Relaxed structures from a DFT study of an N vacancy near the interface of HfO2 on GaN(0001)

They can include metastable forms and reference structures, such as a clean host or a free molecule. Learned potentials proposed many of the starting structures, and made any amorphous part.

A periodic cell (Ga150H8Hf72N149O146, charge +1), relaxed in HSE06:
525
Lattice="11.037 11.47 0 -11.92 11.47 0 0.3635 -0.1144 23.3649" pbc="T T T"
N -1.174 7.884 0.031
Ga 0.68 8.457 0.005
N -2.527 2.625 0.101
N -6.587 6.406 0.147
N 4.894 6.408 0.141
N -10.478 10.268 0.108
N 1.037 10.304 0.056
N -5.189 11.897 0.086
N 6.283 11.904 0.087
N -2.961 14.075 0.095
N -6.142 14.869 0.091
N 5.338 14.869 0.093
N 2.129 15.451 0.119
N 1.393 18.501 0.145
N -1.667 19.349 0.096
N 0.595 1.631 0.177
N 2.577 4.008 0.163
N -0.487 4.737 0.179
N 1.915 7.026 0.166
N -4.448 8.644 0.203
N 7.009 8.646 0.214
N -7.304 9.356 0.228
N 4.178 9.358 0.236
N 0.132 13.048 0.21
N -0.937 16.189 0.159
N -3.439 5.66 0.275
N -2.13 10.928 0.327
N 9.342 10.947 0.326
N -8.252 12.471 0.348
N -3.907 17.112 0.277
N 3.237 12.459 0.383
Ga 4.38 4.591 0.739
Ga -2.61 9.074 0.705
Ga 3.932 16.053 0.733
Ga 0.113 19.911 0.7
Ga -3.092 20.562 0.725
Ga -0.744 2.935 0.832
Ga -3.928 3.81 0.791
Ga 1.268 5.297 0.823
Ga -1.6 6.144 0.819
Ga -5.614 10.084 0.848
Ga -8.676 10.616 0.762
Ga 2.822 10.61 0.777
Ga -3.422 12.317 0.789
Ga 8.048 12.333 0.787
Ga -1.179 14.377 0.837
Ga -4.37 15.264 0.786
Ga 0.822 16.735 0.808
Ga -2.081 17.582 0.826
Ga -4.83 6.873 0.946
Ga 3.584 7.634 0.934
Ga 5.852 10.089 0.851
Ga -6.523 13.112 0.863
Ga 4.959 13.114 0.879
Ga -9.657 13.699 0.921
Ga 1.809 13.674 0.904
Ga 3.104 19.084 0.909
Ga -11.8 11.417 0.974
Ga -0.32 11.364 0.99
Ga -5.278 18.339 0.954
N 4.449 4.594 2.736
N -2.538 9.122 2.719
N 4.005 16.052 2.728
N 0.076 19.872 2.704
N -3.032 20.615 2.724
N -0.792 3.021 2.801
N -3.893 3.835 2.761
N 1.352 5.386 2.789
N -1.665 6.146 2.783
N -4.8 6.866 2.849
N -7.898 7.631 2.828
N -5.628 9.977 2.797
N 5.828 9.985 2.805
N 2.701 10.639 2.768
N -8.737 10.683 2.753
N -3.435 12.229 2.753
N 8.033 12.245 2.753
N -6.533 13.019 2.797
N 4.936 13.012 2.81
N 1.831 13.725 2.838
N -9.644 13.756 2.849
N -1.23 14.457 2.801
N -4.339 15.288 2.759
N 0.918 16.79 2.767
N -2.139 17.573 2.781
N 6.659 6.867 2.857
N 3.547 7.643 2.855
N -11.843 11.433 2.872
N -0.344 11.358 2.887
Ga -2.569 2.547 3.413
Ga 2.698 4.096 3.415
Ga -0.386 4.818 3.422
Ga -3.44 5.61 3.431
Ga 4.881 6.349 3.449
Ga -1.2 7.911 3.441
Ga -4.319 8.667 3.409
Ga 7.137 8.675 3.416
Ga -7.41 9.429 3.4
Ga 4.065 9.431 3.424
Ga -10.49 10.151 3.416
Ga -2.156 10.909 3.414
Ga 9.319 10.923 3.406
Ga -5.199 11.751 3.426
Ga 6.278 11.752 3.433
Ga 3.161 12.442 3.413
Ga -8.303 12.465 3.411
Ga -3.012 14.007 3.414
Ga -6.12 14.815 3.398
Ga 5.359 14.813 3.398
Ga 2.257 15.531 3.408
Ga -0.832 16.268 3.414
Ga -3.899 17.065 3.432
Ga 4.455 17.813 3.428
Ga 1.355 18.581 3.402
Ga -1.691 19.369 3.38
Ga 0.511 1.761 3.469
Ga 1.749 7.18 3.453
Ga 0.974 10.052 3.47
Ga 0.077 13.194 3.467
N 0.504 1.767 5.406
N -2.573 2.532 5.375
N 2.708 4.076 5.371
N -0.382 4.824 5.384
N -3.455 5.6 5.38
N 4.913 6.363 5.389
N 1.816 7.123 5.406
N -1.253 7.891 5.393
N -4.334 8.653 5.363
N 7.137 8.653 5.371
N -7.424 9.41 5.356
N 4.054 9.412 5.377
N 0.959 10.153 5.414
N -2.147 10.927 5.367
N 9.332 10.931 5.361
N -5.211 11.714 5.367
N 6.268 11.714 5.374
N -8.311 12.466 5.359
N 3.164 12.457 5.361
N 0.061 13.224 5.403
N -3.017 13.999 5.375
N -6.112 14.786 5.352
N 5.368 14.784 5.35
N 2.267 15.534 5.365
N -0.826 16.287 5.376
N -3.905 17.067 5.382
N 4.476 17.828 5.372
N 1.375 18.583 5.362
N -1.7 19.358 5.351
N 0.518 21.633 5.371
Ga 2.282 2.276 5.981
Ga -0.815 3.045 6.034
Ga 4.48 4.578 5.998
Ga 1.379 5.334 6.024
Ga -1.694 6.103 6.028
Ga -4.794 6.876 6.004
Ga 6.685 6.876 6.013
Ga 3.592 7.637 6.02
Ga -2.586 9.159 6.037
Ga 8.898 9.154 6.019
Ga -5.664 9.924 5.993
Ga 5.818 9.926 6.008
Ga -8.751 10.678 5.989
Ga 2.732 10.679 6.014
Ga -0.383 11.438 6.01
Ga 11.1 11.439 5.992
Ga -3.452 12.212 6.013
Ga 8.028 12.212 6.012
Ga -6.541 12.987 5.968
Ga 4.936 12.985 5.969
Ga 1.839 13.738 5.984
Ga -1.256 14.511 6.031
Ga -4.341 15.279 5.998
Ga 7.137 15.279 5.992
Ga 4.037 16.046 5.988
Ga 0.937 16.803 6.006
Ga -2.137 17.578 6.009
Ga 3.144 19.102 5.991
Ga 0.056 19.855 6.01
Ga 0.5 8.384 6.067
N 2.283 2.272 7.926
N 4.491 4.575 7.939
N -5.673 9.912 7.942
N -8.76 10.676 7.935
N 11.096 11.454 7.944
N -6.532 12.967 7.907
N 4.943 12.965 7.908
N 1.839 13.739 7.928
N -4.334 15.271 7.949
N 7.144 15.271 7.943
N 4.047 16.043 7.93
N -0.806 3.05 8.006
N 1.382 5.335 7.988
N -1.701 6.105 7.984
N -4.801 6.877 7.963
N 6.678 6.876 7.973
N 3.583 7.63 7.978
N 0.488 8.385 8.009
N -2.585 9.159 7.988
N 8.893 9.157 7.977
N 5.806 9.913 7.956
N 2.72 10.679 7.957
N -0.383 11.454 7.958
N -3.45 12.195 7.965
N 8.027 12.195 7.964
N -1.249 14.516 8.005
N 0.937 16.803 7.972
N -2.144 17.573 7.972
N 3.138 19.097 7.952
N 0.044 19.853 7.968
Ga 2.731 4.049 8.549
Ga -8.298 12.47 8.525
Ga 3.18 12.475 8.543
Ga -6.112 14.746 8.534
Ga 5.365 14.745 8.527
Ga 2.286 15.519 8.539
Ga 0.534 1.75 8.586
Ga -0.382 4.847 8.643
Ga -3.479 5.596 8.579
Ga 4.91 6.356 8.604
Ga 1.824 7.12 8.624
Ga -4.354 8.663 8.633
Ga 7.129 8.662 8.639
Ga -7.433 9.408 8.583
Ga 4.049 9.412 8.606
Ga 0.944 10.189 8.578
Ga -2.125 10.931 8.644
Ga 9.355 10.928 8.631
Ga -5.227 11.686 8.576
Ga 6.251 11.689 8.584
Ga 0.092 13.223 8.596
Ga -3.028 13.976 8.582
Ga 8.451 13.976 8.576
Ga -0.828 16.318 8.633
Ga -3.917 17.067 8.586
Ga 4.464 17.827 8.585
Ga 1.377 18.591 8.596
Ga -1.724 19.352 8.639
Ga 0.5 21.652 8.551
Ga -1.285 7.884 8.657
N -8.275 12.471 10.448
N 2.763 4.034 10.485
N -3.504 5.586 10.525
N -7.451 9.411 10.538
N 0.937 10.201 10.508
N -5.219 11.665 10.52
N 6.257 11.67 10.529
N 3.201 12.481 10.466
N 8.449 13.952 10.547
N -6.109 14.723 10.46
N 5.37 14.722 10.452
N 2.318 15.507 10.475
N -3.945 17.056 10.536
N 0.492 21.662 10.485
N 0.564 1.76 10.56
N 4.879 6.353 10.569
N 1.799 7.116 10.603
N -1.292 7.882 10.611
N -4.365 8.674 10.584
N 7.114 8.672 10.593
N 4.031 9.417 10.56
N -2.1 10.935 10.606
N 9.377 10.933 10.595
N 0.122 13.236 10.57
N -3.031 13.952 10.554
N -0.822 16.326 10.644
N 4.434 17.824 10.55
N 1.353 18.584 10.578
N -1.735 19.348 10.598
N -0.374 4.855 10.651
Ga 7.104 15.253 11.036
Ga 2.371 2.259 11.109
Ga -0.807 3.025 11.058
Ga 4.524 4.525 11.125
Ga 1.469 5.276 11.139
Ga -4.815 6.89 11.135
Ga 0.468 8.451 11.123
Ga -8.774 10.712 11.062
Ga 2.708 10.721 11.087
Ga -6.523 12.956 11.143
Ga 1.926 13.741 11.126
Ga -1.25 14.498 11.069
Ga -4.376 15.254 11.051
Ga 4.081 15.997 11.104
Ga 1.02 16.748 11.12
Ga 0.025 19.914 11.107
Ga 6.666 6.89 11.158
Ga 3.568 7.655 11.197
Ga 11.137 11.442 11.236
Ga -3.482 12.136 11.161
Ga 8 12.137 11.155
Ga 4.955 12.962 11.162
Ga 3.118 19.122 11.178
Ga -1.781 6.119 11.287
Ga -2.604 9.159 11.341
Ga 8.879 9.158 11.336
Ga -5.712 9.935 11.257
Ga 5.774 9.938 11.271
Ga -0.342 11.452 11.255
Ga -2.222 17.591 11.295
O -8.988 11.011 12.846
O -0.889 2.784 12.908
O 2.07 5.272 12.947
H -2.636 9.254 12.897
H 8.856 9.254 12.892
O 2.5 11.035 12.868
O -6.542 12.728 12.945
O -1.33 14.262 12.92
O -4.417 15.144 12.92
O 7.057 15.139 12.903
O 4.346 15.688 12.931
O 1.596 16.733 12.938
O 2.502 2.354 12.998
O -5.088 6.881 12.975
O 6.398 6.876 13.002
O 0.637 8.634 12.993
O 4.928 12.738 12.965
O 2.051 13.876 13.022
O -7.126 15.696 12.954
O 0.183 20.087 12.982
O -2.241 6.241 13.052
O 3.398 7.864 13.084
O -5.849 9.916 13.116
O 5.656 9.919 13.132
O -11.59 11.534 13.112
O -0.111 11.556 13.126
O -3.622 12.074 13.085
O 7.864 12.075 13.08
O -2.664 17.714 13.07
O 2.934 19.323 13.065
Hf 0.69 1.918 13.947
Hf 1.54 7.052 13.891
Hf -3.113 13.931 13.887
Hf 8.363 13.938 13.877
Hf 1.076 18.504 13.885
Hf 0.248 13.401 13.982
Hf -5.055 5.086 14.067
Hf -8 12.278 14.127
Hf -5.487 16.554 14.104
Hf -6.357 8.019 14.168
Hf 5.13 8.022 14.204
Hf 3.481 12.289 14.171
Hf 3.344 4.352 14.347
Hf -10.264 10.189 14.314
Hf 1.225 10.205 14.334
Hf 2.883 15.803 14.317
O 4.706 6.028 14.639
Hf -4.619 11.067 14.6
Hf 6.873 11.077 14.598
O 4.248 17.489 14.601
O -0.049 5.995 14.658
O -0.497 17.454 14.692
O -2.517 4.102 15.02
Hf -2.062 6.198 14.984
O -4.687 8.997 14.966
O 6.793 9.009 15.002
O -2.968 15.565 15.041
Hf -2.51 17.66 15.007
O 1.465 3.413 15.134
O -8.413 10.448 15.146
O 1.444 12.286 15.148
O 3.085 10.452 15.169
O -10.046 12.29 15.155
O 1.027 14.879 15.209
O -1.019 1.833 15.345
O 2.413 5.922 15.417
O -1.48 13.302 15.352
O -7.936 13.973 15.415
O 3.533 13.998 15.448
O 1.958 17.371 15.418
O 1.435 8.3 15.47
O -6.364 11.837 15.535
O -4.195 13.18 15.501
O 7.306 13.19 15.501
O 0.984 19.751 15.465
O -4.061 6.301 15.551
O 5.135 11.841 15.552
O -4.505 17.745 15.579
O -0.155 10.179 15.795
O -5.944 15.557 15.807
O 5.578 15.552 15.761
O -0.597 21.649 15.788
O -2.964 10.718 15.862
O 8.527 10.738 15.879
O -7.215 8.362 16.095
O 4.254 8.359 16.131
O -1.803 7.94 16.225
O -2.244 19.42 16.215
Hf 0.682 4.928 16.279
Hf 0.235 16.421 16.332
Hf -3.669 8.837 16.646
Hf 7.829 8.871 16.675
Hf -1.236 11.642 16.665
Hf 10.267 11.664 16.672
Hf -5.903 13.673 16.692
Hf 5.562 13.682 16.692
O -1.521 5.28 16.811
Hf -7.31 10.363 16.836
Hf -2.138 3.13 16.864
Hf 4.181 10.366 16.865
Hf -9.383 13.623 16.945
Hf -2.571 14.607 16.881
O -1.967 16.741 16.853
Hf 2.955 7.089 17.046
Hf 2.075 13.672 17.022
Hf 2.519 18.581 16.997
Hf 0.01 8.571 17.146
O -5.271 10.148 17.127
Hf -0.455 20.06 17.142
O 6.208 10.137 17.176
O 2.437 4.259 17.265
O 4.177 17.3 17.295
Hf -4.837 5.449 17.378
O 4.583 5.85 17.388
O 0.787 6.568 17.422
O 1.954 15.806 17.376
Hf -5.292 16.918 17.44
O 0.38 12.693 17.531
O 0.28 18.077 17.494
O 0.843 1.262 17.565
O -0.166 3.661 17.629
O -4.398 14.908 17.572
O 7.083 14.92 17.569
O -0.585 15.098 17.63
O -8.399 11.938 17.709
O 3.095 11.977 17.698
O -4.655 7.495 17.874
O 6.913 7.485 17.902
O 2.045 8.859 17.906
O 1.617 20.363 17.852
O -2.133 12.913 18.021
O 9.35 12.921 18.014
O -7.57 14.213 18.125
O 3.975 14.291 18.09
O -0.879 10.181 18.168
O -1.291 21.668 18.175
O -5.804 12.377 18.348
O 5.652 12.379 18.352
O -3.315 9.535 18.65
O 8.195 9.578 18.675
Hf 3.742 4.613 18.822
Hf -1.14 5.579 18.807
O -3.083 5.843 18.768
O -7.075 9.856 18.847
Hf 3.368 16.187 18.796
O -3.553 17.221 18.846
O 4.385 9.837 18.877
Hf -1.587 17.063 18.864
O -0.798 7.599 19.073
Hf -5.108 10.552 19.144
O 2.627 18.187 19.069
O -1.551 19.088 19.122
Hf 0.038 2.314 19.204
O 2.957 6.65 19.183
Hf 6.364 10.555 19.183
Hf -0.399 13.735 19.183
O -6.117 16.232 19.239
O 5.416 16.318 19.235
O 1.694 14.178 19.334
O 1.997 3.047 19.431
Hf -7.578 12.522 19.632
Hf 3.872 12.609 19.602
O -1.45 3.729 19.653
Hf -3.722 7.563 19.712
Hf -8.63 8.901 19.706
O -1.851 15.175 19.675
Hf -4.003 19.051 19.712
Hf 2.828 8.934 19.762
Hf -1.852 10.46 19.919
Hf 9.651 10.487 19.94
O -0.046 0.567 20.273
O 2.286 10.731 20.327
O -0.552 12.027 20.276
O 6.452 8.906 20.438
O -9.095 10.699 20.38
O -3.565 11.606 20.409
O 7.911 11.637 20.429
O -5.099 8.916 20.451
O -6.189 11.487 20.746
O 5.257 11.524 20.743
O -6.372 13.918 20.716
O 5.08 13.964 20.695
O 0.914 16.571 20.768
O 0.895 19.35 20.834
O -2.458 8.668 20.878
O 3.877 4.655 20.975
O 1.275 5.202 21.041
O -1.498 5.895 21.03
O 3.455 16.171 20.955
O -2.881 20.224 20.999
O -7.5 7.917 21.142
O 1.382 7.989 21.139
O 4.024 7.967 21.135
Hf -5.763 15.827 21.14
Hf 5.686 15.86 21.146
O -1.864 17.357 21.085
O -4.656 6.448 21.193
Hf -0.674 7.769 21.156
O -0.377 9.859 21.249
O -9.022 12.98 21.239
O -5.056 17.91 21.169
O -0.75 21.335 21.22
O 0.094 2.828 21.319
O -0.236 14.287 21.303
O -3.988 14.848 21.28
O 7.464 14.864 21.277
Hf -1.097 19.296 21.292
Hf 2.745 6.386 21.434
O 2.5 12.937 21.351
Hf 1.701 14.809 21.441
Hf 2.178 17.904 21.437
Hf 2.023 3.354 21.522
Hf -4.811 12.78 21.489
Hf 6.638 12.796 21.492
Hf -10.47 11.409 21.591
Hf 0.958 11.461 21.579
Hf -1.536 3.933 21.687
Hf -1.914 15.379 21.696
Hf -5.738 8.036 22.106
Hf 5.799 8.021 22.072
H -3.188 5.788 22.652
H -1.655 10.811 22.683
H 9.8 10.827 22.681
H 3.534 12.434 22.731
H -7.945 12.471 22.699
H -3.651 17.226 22.651
